Calculations on AgZn2InS4 in I-4 with the Bethe-Salpeter equation for an X-ray absorption spectrum (on r2SCAN's bands) yield a Bethe–Salpeter S 1s photoabsorption cross section at the lowest-energy peak of 0.25 Mb.
With an optimally tuned hybrid (PBE-based, with a spin-orbit correction), we obtain for orthorhombic TlCaAsO₄·6H₂O in Pmn2₁ a calculated direct–fundamental bandgap difference (optimally tuned hybrid functional) of 0.07 eV.
With DFT (r2SCAN), we obtain for orthorhombic Y₃Cu₅ (021) in Cmcm a work function of 3.1 eV.
Calculations on Sr2Au5Zn5 in Cmmm with DFT (r2SCAN) yield a formation enthalpy of -0.5 eV/atom.
Calculations on rhombohedral KCa₃Pd₈ in R3m with DFT (r2SCAN) yield a net spin moment of 0.0 μB/atom.
With TASK, we obtain for rhombohedral ordered Ba₀.₈Sr₀.₂O in R-3m a calculated difference between the minimum direct gap and the fundamental gap with the TASK functional of 0.00 eV.
With DFT (r2SCAN), we obtain for tetragonal LaCd₆ in I4/mmm (ISPIN = 1) a D_calc of 8.25 g cm⁻³, a cohesive energy Ec of 1.70 eV/atom and a density of states at the Fermi level of 0.433 per eV per atom.
Calculations on ZnHPO4·H2O in P1 with hybrid DFT (HSE06) yield a calculated energy band gap of 6.3 eV.
With HSE06 with spin-orbit coupling, we obtain for BaNb2O6 in Pmma a minimum direct gap minus fundamental gap from HSE06 with spin-orbit coupling of 0.61 eV and a HSE06 band gap reduction due to spin-orbit coupling of 0.00 eV.
Calculations on tetragonal MgPt₂Zn₄ in P4₂/mnm with r2SCAN, from the Fermi surface yield a mean intraband plasma frequency of 6.55 eV.
With an independent-particle absorption spectrum (r2SCAN+U, shifted to HSE06's gap), we obtain for monoclinic Ba₈Mn₈O₂₁ in Pm (gap: HSE06, wavelength: 589, thickness: 500) a calculated optical absorption edge minus bandgap of 0.14 eV, a real refractive index (589 nm) of 2.35 and a Δn at 589 nm of 0.099.
With DFT (r2SCAN), we obtain for CaV4S8 in F-43m a site magnetic moment (max.) of 1.46 Bohr magnetons, a Js of 0.27 T and an E(lowest non-FM order) − E(FM) of 21 meV per magnetic atom.
Calculations on rhombohedral NiMn₂V₃(PO₄)₆ in R3 with r2SCAN+U yield a formation enthalpy of -2.4 eV/atom.
Calculations on rhombohedral Si₅Te₆ in R-3m with r2SCAN+D4 yield a volume per atom of 25 Å³/atom.
Calculations on the (031) surface of Sc5Ir2Ga5 in Immm with DFT (r2SCAN) yield a surface energy of 1.5 J/m2.
With DFT (r2SCAN), we obtain for a (110) slab of naldrettite (Pd₂Sb) a surface energy of 0.9 J/m2.